Simulation summary

With harmonic transition-state theory on optB88-vdW//rev-vdW-DF2, we obtain for the reaction Rh(CH2CHCHCH2)(Cp)* + O* → Rh(CH2CHCHCH2)* + cyclo[CH(O)CHCHCHCH]* on Rh(111) (remark: the same calculation in rev-vdW-DF2 missed its lab check on barriers; a lower path, on which other bonds change too, may exist; only an estimate, as no saddle converged) a log10 of the forward rate coefficient in s⁻¹ per surface site at 200 °C, for unit coverages of the reactants of -3.4, a log10 of the forward rate coefficient in s⁻¹ per surface site at 300 °C, for unit coverages of the reactants of -0.6, a log10 of the forward rate coefficient in s⁻¹ per surface site at 400 °C, for unit coverages of the reactants of 1.3 and a base-10 logarithm of the per-site reverse rate constant in s⁻¹ at 300 °C and unit coverages of 3.4.
Calculations on the reaction SiCl4* → SiCl3* + Cl* on Ru(0001) with harmonic transition-state theory on RPBE//rev-vdW-DF2 (remark: the reactant is unbound in this method, so this means little) yield a log10 of the rate constant of the forward reaction in s⁻¹ at 200 °C of 9.2, a log10 of the rate constant of the forward reaction in s⁻¹ at 300 °C of 9.9 and a log10 of the rate constant of the forward reaction in s⁻¹ at 400 °C of 10.4.
Calculations on CH2CH(CH2)O* + O* -> CH2CH(CH)O* + OH* on Mo (321) with harmonic transition-state theory on r²SCAN+rVV10//rev-vdW-DF2 (remark: the same calculation in rev-vdW-DF2 missed its lab check on barriers) yield a log10 of the forward rate coefficient in s⁻¹ per surface site at 200 °C, for unit coverages of the reactants of -6.2, a log10 of the forward rate coefficient in s⁻¹ per surface site at 300 °C, for unit coverages of the reactants of -2.9, a log10 of the forward rate coefficient in s⁻¹ per surface site at 400 °C, for unit coverages of the reactants of -0.5 and a base-10 logarithm of the per-site reverse rate constant in s⁻¹ at 300 °C and unit coverages of 2.5.
With harmonic transition-state theory on r²SCAN+rVV10//rev-vdW-DF2, we obtain for the reaction cyclo[CCHCHCHCH]* → CHCHCHCHC* on Ni/Si-terminated NiSi(010) (axes b < a < c) (remark: the same calculation in rev-vdW-DF2 missed its lab check on barriers) a log10 of the rate constant of the forward reaction in s⁻¹ at 200 °C of -2.6, a log10 of the rate constant of the forward reaction in s⁻¹ at 300 °C of 0.0 and a log10 of the rate constant of the forward reaction in s⁻¹ at 400 °C of 1.8.
With harmonic transition-state theory on optB88-vdW//rev-vdW-DF2, we obtain for the reaction NH2* → NH* + H* on Ir(111) precovered with 5.8 NH per nm² (1.03 nm² cell) (remark: the same calculation in rev-vdW-DF2 missed its lab check on clean surfaces' barriers) a log10 of the rate constant of the forward reaction in s⁻¹ at 200 °C of 1.8, a log10 of the rate constant of the forward reaction in s⁻¹ at 300 °C of 3.8, a log10 of the rate constant of the forward reaction in s⁻¹ at 400 °C of 5.3 and a base-10 logarithm of the per-site reverse rate constant in s⁻¹ at 300 °C and unit coverages of 3.0.
Calculations on the surface reaction Al(N(CH3)2)3I(ads) → Al(N(CH3)2)2I(ads) + N(CH3)2(ads) on Al3Sc(111) with mixed Al/Sc termination with harmonic transition-state theory on r²SCAN+rVV10//rev-vdW-DF2 (remark: the same calculation in rev-vdW-DF2 missed its lab check on barriers) yield a log10 of the rate constant of the forward reaction in s⁻¹ at 200 °C of 7.6, a log10 of the rate constant of the forward reaction in s⁻¹ at 300 °C of 8.7, a log10 of the rate constant of the forward reaction in s⁻¹ at 400 °C of 9.4 and a base-10 logarithm of the per-site reverse rate constant in s⁻¹ at 300 °C and unit coverages of 5.6.
With harmonic transition-state theory on optB88-vdW//rev-vdW-DF2, we obtain for the reaction CHNH* → CH* + NH* on Mo/Si-terminated tetragonal MoSi2(110) (remark: the same calculation in rev-vdW-DF2 missed its lab check on barriers) a log10 of the rate constant of the forward reaction in s⁻¹ at 200 °C of 1.9, a log10 of the rate constant of the forward reaction in s⁻¹ at 300 °C of 4.0, a log10 of the rate constant of the forward reaction in s⁻¹ at 400 °C of 5.4 and a base-10 logarithm of the per-site reverse rate constant in s⁻¹ at 300 °C and unit coverages of -6.4.